| Compound | Space group | Case | Theory | Formation energy per atom [eV per atom] | observed |
|---|---|---|---|---|---|
| CuAl2-type BMo2 | - | - | r2SCAN | -0.3 | formation enthalpy -25.5 kcal/mol, or -0.369 eV/atom (298 K) |
| hexagonal CaTlY | P6_3/mmc | - | r2SCAN | -0.4 | - |
| orthorhombic Bi3Ca2Cs3Sr | Pmmn | - | PBE | -0.7 | - |
| orthorhombic GaNiPTa5 | Fmmm | ISPIN = 1 | r2SCAN | -0.5 | - |
| tetragonal BaGeLi2S4 | I-42m | - | HSEsol | -1.4 | - |
| monoclinic NaS2Sb | P2_1/c | - | r2SCAN+rVV10 | -0.8 | - |
| triclinic BBaH3O4 | P-1 | - | r2SCAN+rVV10 | -2.0 | - |
| trigonal Be2F8Si | P-3m1 | - | r2SCAN+rVV10 | -3.3 | - |
| orthorhombic B2CoF2O3 | Cmc2_1 | - | r2SCAN+U+rVV10 | -2.5 | - |
| monoclinic Cs2Se3Sn | C2/m | - | r2SCAN | -1.1 | - |
| KAuSe | Cmcm | - | r2SCAN+rVV10 | -0.8 | - |
| rhombohedral NaS2Ti | R-3m | - | r2SCAN | -1.6 | - |
| orthorhombic CoNiSe4V | Imma | - | r2SCAN | -0.5 | - |
| RbSrCaCl5 | P21/c | - | r2SCAN+rVV10 | -2.7 | - |
| rhombohedral NaRhS2 | R-3m | - | r2SCAN+rVV10 | -0.9 | - |
| hexagonal FNa | P6_3/mmc | - | HSE06 | -2.8 | FNa (rocksalt, Fm-3m): formation enthalpy -576.5 kJ/mol (298 K) |
| orthorhombic BSiTa3Ti | Aem2 | - | r2SCAN | -0.6 | - |
| monoclinic PaPt2Sn2 | P2_1/m | ISPIN = 1 | r2SCAN | -0.6 | - |
| trigonal CO2 | P-3m1 | - | r2SCAN+D4 | -1.3 | - |
| orthorhombic AuLi2NaO2 | Pnnm | - | r2SCANh | -1.4 | - |
| hexagonal OV | P6_3/mmc | - | r2SCAN | -2.2 | OV (face-centred cubic, NaCl type, Fm-3m): formation enthalpy -432 kJ/mol (298 K) |
| rhombohedral Cl3Co | R-3 | - | r2SCAN+U | -0.7 | - |
| hexagonal KO6Os2 | P6_3/mmc | - | PBE | -1.1 | - |
| Au2BrCl | I41md | - | r2SCAN+rVV10 | -0.2 | - |